r²SCAN predicts that ErMo₂Al₄ [I4/mmm] has a real permittivity ε′ at 633 nm of 0.73 and an imaginary part of the dielectric function at 633 nm of 19.

r²SCAN gives NdZn [Pm-3m] a real permittivity ε′ at 633 nm of -2.3 and an imaginary part of the dielectric function at 633 nm of 20.

r2SCAN+rVV10 gives HfCl3 [P63/mcm] a real permittivity ε′ at 633 nm of 1.6 and an imaginary part of the dielectric function at 633 nm of 0.15.

r²SCAN gives Heusler Ru₂MnSi [Fm-3m] a real permittivity ε′ at 633 nm of 14 and an imaginary part of the dielectric function at 633 nm of 25.

r²SCAN predicts that W₂Si [I4/mcm] has a real permittivity ε′ at 633 nm of 4.8 and an imaginary part of the dielectric function at 633 nm of 21.

r²SCAN predicts that NbPd₉Zn₂ [P4/mmm] has a real permittivity ε′ at 633 nm of -5.7 and an imaginary part of the dielectric function at 633 nm of 38.

r2SCAN+rVV10 predicts that Sr₆Bi₂NS [Fm-3m] has a real permittivity ε′ at 633 nm of 7.6 and an imaginary part of the dielectric function at 633 nm of 0.91.

r²SCAN gives ZrRuIr₂ [P4/mmm] a real permittivity ε′ at 633 nm of -6.5 and an imaginary part of the dielectric function at 633 nm of 23.

r²SCAN predicts that YFeC [Imma] has a real permittivity ε′ at 633 nm of 2.5 and an imaginary part of the dielectric function at 633 nm of 13.

r2SCAN+rVV10 predicts that LaYAsS [R3m] has a real permittivity ε′ at 633 nm of 4.6 and an imaginary part of the dielectric function at 633 nm of 1.3.

r²SCAN gives Y₆SbP₃S₂ [C2/m] a real permittivity ε′ at 633 nm of 5.6 and an imaginary part of the dielectric function at 633 nm of 4.4.

r²SCAN predicts that SrRh₂As₂ [I4/mmm] has a real permittivity ε′ at 633 nm of 2.5 and an imaginary part of the dielectric function at 633 nm of 12.

r²SCAN predicts that Ti6Nb2Mo [P-3m1] has a real permittivity ε′ at 633 nm of -2.3 and an imaginary part of the dielectric function at 633 nm of 17.

r²SCAN predicts that FeAgGa [P4/nmm] has a real permittivity ε′ at 633 nm of -1.8 and an imaginary part of the dielectric function at 633 nm of 17.

r²SCAN gives ZrPd2Zn2 [C2/m] a real permittivity ε′ at 633 nm of -1.4 and an imaginary part of the dielectric function at 633 nm of 23.

r2SCAN+U gives quadruple perovskite PrCu₃Mn₄O₁₂ [Im-3] a real permittivity ε′ at 633 nm of 5.7 and an imaginary part of the dielectric function at 633 nm of 3.3.